Calculated properties

* near-interface La_Si in the SiO2/Si3N4 system, 1.8 Å into the amorphous SiO2 from interface 2, at a site bonded to 1 N + 3 O: HISS (remark: one site in one model; shallow levels aren't counted) stable defect charge at EF − EV = 0, with EV that of a-Si3N4 0.00 e, q(EF = E_CBM), a-Si3N4 -1 e